| compound | space group | system | theory | remark | result |
|---|---|---|---|---|---|
| cubic diamond (C) | - | substitutional vanadium, charge -1, spin 1, about Td symmetry, nucleus: C with 4 C at 1.54 Å, 3.56 Å from the atom with the most spin, mean of 6 alike | PBEsol on HSE06 geometries | - | isotropic HFCC for ¹³C -0.09 MHz; ¹³C anisotropic hyperfine parameter b (A∥ = a + 2b) 0.44 MHz; integrated spin magnetization in the atom's Voronoi volume 0.000 electrons |
| polar orthorhombic (Pca21) Hf₀.₅Zr₀.₅O₂ with Sc on 3.12% of the cation sites and H on 1.56% of the anion sites | - | stress-free, one quasi-random Zr16Hf15ScO63H cell, single domain, axis 1 the long one and 3 along the polarization as counted from fluorite | DFT (r2SCAN) | not checked against measurements | piezoelectric tensor component e33 -1.28 C/m²; piezoelectric tensor component e31 -1.79 C/m²; piezoelectric tensor component e32 -1.62 C/m²; piezoelectric tensor component e15 -0.29 C/m²; piezoelectric tensor component e24 0.64 C/m² |
| non-crystalline HfO₂ | - | reaction Hf-O + H2S → Hf-SH + H-O of one molecule with one Hf-O bond, at one 2.12 Å bond picked for a low transition state, with the attacked Hf bonded to 7 O, and the leaving O to 3 Hf at angles of 103° and 141° to the bond | r2SCAN+rVV10 | a learned potential made the glass | theoretical HOMO–LUMO gap at Γ of the initial molecule-free cell 4.54 eV; theoretical HOMO–LUMO gap of the reactant-complex cell at Γ 4.24 eV |
| sinoite (Si₂N₂O) | - | C interstitial migration, path: the lowest for long-range travel along one line, charge -2 | DFT (r2SCAN) | a rival form or path lies close; not checked against measurements | ΔP_min, lowest principal value of the transition-state elastic dipole tensor less the orientational average of the ground-state one (P > 0 for expansion) -12.2 eV; middle principal value of the elastic dipole difference between the transition state and the orientational average of the ground state, positive for expansion -1.9 eV; largest principal value of the saddle-point elastic dipole tensor relative to the orientationally averaged ground-state dipole tensor (positive for lattice expansion) 6.1 eV |
| Si dangling bond (backed by two Si and one O) with added F near the interface of SiO2 on Si0.75Ge0.25(001) strained to Si | - | 0.8 Å into the Si0.75Ge0.25 from interface 2 | DFT (r2SCAN) | one site in one model; the site was built around H, so may be tight; a lower structure may be missing; not checked against measurements | F binding energy, E_F at the valence band top of Si₀.₇₅Ge₀.₂₅, reference interstitial F 8.4 Å into Si₀.₇₅Ge₀.₂₅, positive when bound 2.74 eV; dissociation energy to interstitial F 8.4 Å inside the Si₀.₇₅Ge₀.₂₅, Fermi level at the middle of the Si₀.₇₅Ge₀.₂₅ band gap 3.09 eV; E_b (positive = bound) vs. F_i at 8.4 Å depth in Si₀.₇₅Ge₀.₂₅, E_F = E_CBM of Si₀.₇₅Ge₀.₂₅ 2.91 eV |
| a free-standing (-111) film of 6 cation layers cut from monoclinic (P21/c) ZrO2 | - | bare, doped with 1 Ba for Zr and 1 O vacancy per 44 Å² cell, dopants in the outermost cation layer | r2SCAN+rVV10 | not checked against measurements | dopant solution energy per Ba atom, rock-salt BaO consumed and monoclinic ZrO₂ released -1.103 eV per Ba; change in the vacuum level difference across the slab relative to the undoped slab (surface closer to the dopants minus surface farther away) -1.75 eV |
| amorphous Ga2O3 | - | O atom (neighbours Ga at 1.82 Å (which has 4 O), Ga at 1.89 Å (4 O), Ga at 1.93 Å (4 O)), defect-free, quenched sample 5, 1 eV broadening, energy scale calibrated to ZnO's measured peak | LAK with a full core hole on r2SCAN geometries | not checked against measurements; a learned potential made the glass | O K-edge absorption intensity at the top of peak 1 of 2 (as a cross section) 1.05 Mb; absolute height of the 2nd of 2 peaks in the oxygen K-edge absorption spectrum 1.17 Mb |
| Si | - | substitutional Au neighboring an interstitial vanadium atom, charge 0, spin 1, about C3v symmetry | r2SCAN on HSE06 geometries | - | integrated spin density summed over all Au sites -0.12 electrons; integrated spin density summed over all Si sites 0.03 electrons; integrated spin density summed over all V sites 2.09 electrons |
| ordered Mg₀.₅Zn₀.₅O | Pmc2₁, #26 | interstitial Cu atom (Cuᵢ), an ordered alloy | DD-RSH-CAM | a lower state may be missing; a charge may not be stable; this method missed its lab check | highest thermodynamically stable charge state 3 e |
| α-cristobalite SiO₂(101) with a single-silanol density of 4.9 nm⁻² | - | reaction O-Si(SiCl3)Cl2* + glycol → O-Si(SiCl3)Cl(OCH2CH2OH)* + HCl (co-reactant's ligand exchange; following O-H* + Si2Cl6 → O-Si(SiCl3)Cl2* + HCl; the grafted Si is bonded to one O of the surface; SiCl3 = trichlorosilyl), 1.63 nm² cell | transition-state theory on r2SCAN+rVV10 | this method missed its lab check on barriers; a higher saddle may lie on the way | log10 of the pseudo-first-order rate constant (s⁻¹) for reaction of a free site with the gas at 1 Torr and 200 °C 4.0; log10 of the pseudo-first-order rate constant (s⁻¹) for reaction of a free site with the gas at 1 Torr and 300 °C 3.0; log10 of the pseudo-first-order rate constant (s⁻¹) for reaction of a free site with the gas at 1 Torr and 400 °C 2.3; base-10 logarithm of the forward reaction rate constant (s⁻¹) from the adsorbed complex at 100 °C 5.6; base-10 logarithm of the forward reaction rate constant (s⁻¹) from the adsorbed complex at 200 °C 7.0; base-10 logarithm of the forward reaction rate constant (s⁻¹) from the adsorbed complex at 300 °C 8.0 |
| β-Si3N4(0001) with 6.0 NH2 and 6.0 NH per nm² | - | band of the Si-N stretch of NH bonded to Hf and Si (one mode per cell) at the reacting site after the step N-H* + Hf(NEtMe)4 → N-Hf(NEtMe)3* + HNEtMe, 1.5 nm² cell | r2SCAN+rVV10 | such values missed their lab check in r2SCAN+rVV10; the product may have lower forms | harmonic vibrational frequency 886 cm-1 |
| anatase TiO2 with 1 In for Ti and 1 Ta for Ti in 16 formula units | - | lowest arrangement found, stress-free | r2SCAN+rVV10 | this method missed its lab check; the rutile cell can't hold a distortion that may lower it; these methods wrongly put other TiO2 phases below rutile | energy relative to rutile 19.7 meV per formula unit |
| h-BN | P63/mmc | interstitial Cu, with the pure elements as reservoirs | hybrid DFT (HSE06) | a lower state may be missing; not checked against measurements | formation energy ΔE_f with the Fermi level at the center of the bandgap 3.12 eV; thermodynamically stable charge state at E_F = E_VBM + E_g/2 1 e; formation energy E_f of the defect with charge +1 for a Fermi level at the top of the valence band 0.36 eV; formation energy E_f of the defect with charge 0 for a Fermi level at the top of the valence band 4.73 eV; formation energy E_f of the defect with charge -1 for a Fermi level at the top of the valence band 9.28 eV |
| additional H atom in a-Ta₅₀Si₂₀N₃₀ | - | mean over cells | r2SCAN on a learned potential's geometries | a learned potential made the glass | ⟨a⟩ along the easiest percolating path 1.7 Å |
| GaP | F4̄3m, #216 | lithium interstitial at the P-core Lomer edge dislocation, Burgers vector 1/2⟨110⟩, line along ⟨110⟩, glide plane (001), core structure: 5/7 ring, one defect per 15.4 Å of line | DFT (r2SCAN) | the crystal between the cell's cores is strongly sheared | shortest bond length of Li at the dislocation core in the -1 charge state 2.42 Å; Löwdin atomic charge of Li at the dislocation core (defect charge state -1) 0.74 e; distance of the lowest-energy site from the dislocation core centre, charge state -1 4.1 Å; percentage excess in Voronoi volume, in the pristine core, at its preferred site in charge state -1 7.0 % |
| NH₂O⁻-mediated Ge–Si bond scission in the SiGe model cluster Ge(SiH₃)₂(OH)-SiH₃ in water | - | 3 further explicit waters, etchant at 1 mol/L, associative path | PBE0-D3(BJ)/SMD//B3LYP-D4 | this method missed its lab check; the change with temperature is unreliable; ωB97M-V's barriers for Ge and SiGe are far above those from measured etch rates | log₁₀(k_TST/s⁻¹) per bond (80 °C, [etchant] = 1 M) -2.4 |
| reaction CO* → C* + O* on Si-terminated NbSi2(10-12) precovered with 11.7 O per nm² | - | 1.53 nm² cell | rev-vdW-DF2 | this method missed its lab check on clean surfaces' barriers; the layer has a lower arrangement that the search missed; the surface itself rearranges; may include a further rebuilding of the surface | ΔΔE_TS (covered − clean, each vs. gas phase) -0.61 eV |
| gaseous CF3C≡CH | - | name: 3,3,3-trifluoropropyne | binary-encounter-Bethe (BEB) theory on G0W0 levels//ωB97X-D3(BJ) | not checked against measurements | total EI cross section (15 eV) 0.445 Å²; total EI cross section (20 eV) 1.67 Å²; total EI cross section (30 eV) 4.34 Å²; total EI cross section (50 eV) 7.19 Å²; total EI cross section (70 eV) 8.27 Å²; total EI cross section (100 eV) 8.65 Å² |
| HCOOH* decomposition to CHOH* and O* on the (111) face of rhodium carrying 1.3 acetylacetonate groups per square nanometer | - | 1.57 nm² cell, acac: acetylacetonate | RPBE//rev-vdW-DF2 | the barrier may be too high, as the path starts above the reactants' lowest state | activation energy from the adsorbed reactant 1.17 eV; reverse reaction barrier with respect to separately adsorbed products 0.89 eV |
| Si diffusion along the coincident-site Rh(111)/SiO₂(0001) heterointerface (O-terminated α-quartz SiO₂) | - | matched at 13:4 surface cells, rotated by 13.9°, SiO2 strained by -1.5% and -1.5% | DFT-PBEsol | the same calculation in r2SCAN missed its lab check; an idealized interface; metastable, as the host can rebuild around the defect | segregation energy relative to the most stable site in bulk Rh (negative = favourable) -2.79 eV |
| amorphous 2:3:1 indium-gallium-zinc oxide | - | O atom (bonded to 2 Ga; 3.30 Å from the defect) at an O vacancy holding one H (charge -1; as H on metal; the missing O was bonded to 2 In, 1 Ga and 1 Zn; nearest metals In at 1.7 Å, Zn at 2.2 Å, Ga at 2.3 Å, In at 3.1 Å and Ga at 3.4 Å) | DFT (r2SCAN) | not checked against measurements; a learned potential made the glass; it may ionize in a larger cell; metals trap two of the electrons, and in HSE06 such forms are almost never as stable as charge +1; without the cell's charged background, about 0.2 eV higher per unit of positive charge; with the core hole its sign may differ | initial-state oxygen 1s core-electron binding energy minus its mean value in the film without defects -0.55 eV; O 1s binding energy shift without final-state effects, relative to the same atom in the absence of the defect 0.08 eV |
| 4H-SiC | - | Mg–P complex (MgSi–PC), in its lowest form at each charge | DD-r2SCAN | not checked against measurements | (0/−1) CTL above the VBM 1.08 eV; pressure derivative of the (0/-1) level position above the valence-band maximum 3 meV/GPa; d[E_C − ε(0/-1)]/dP 0 meV/GPa |
| amorphous 3:2:1 indium-gallium-zinc oxide | - | O atom (bonded to 2 In and 1 Ga at 1.82 to 2.22 Å), defect-free, quenched sample 7 | LAK on r2SCAN geometries | such values missed their lab check; a learned potential made the glass; the sign means little, as η is near 1 | electric quadrupole coupling constant C_Q of the O-17 nucleus -4.64 MHz |
| Mo at the Σ9 symmetric tilt GB in fcc Ir with boundary plane (221) and tilt axis [11̄0] | - | substituting for Ir, 1.13 solute atoms per nm² | DFT (r2SCAN) | - | closest Mo-Ir approach 2.64 Å; Bader partial charge on the Mo solute 1.25 e; extra boundary-normal displacement of the grains compared with the clean boundary (positive = expansion) 0.00 Å |